Computed values

amorphous InGaZnO4, Ga atom (with a share of the trapped electrons; neighbours O at 1.84, 1.88 and 1.96 Å; nearest metal Zn at 2.66 Å; 1.52 Å from the defect) at an O vacancy (charge 0; the missing O was bonded to 1 In, 1 Ga and 2 Zn; nearest metals Ga at 1.5 Å, Zn at 1.7 Å, In at 2.3 Å, Zn at 2.6 Å and Zn at 3.3 Å) by r2SCAN ΔSCF (remark: not checked against measurements; a learned potential made the glass) -> Ga 2p chemical shift in binding energy, referenced to the average of all Ga sites in the defect-free film -0.69 eV
amorphous 1:1:2 indium-gallium-zinc oxide, Ga atom (neighbours O at 1.87, 1.88, 1.89, 1.93 and 2.15 Å; nearest metal Ga at 3.10 Å), melt-quench model no. 4, without defects by LAK ΔSCF on r2SCAN geometries (remark: not checked against measurements; a learned potential made the glass) -> Ga 2p chemical shift in binding energy, referenced to the average of all Ga sites in the defect-free film -0.08 eV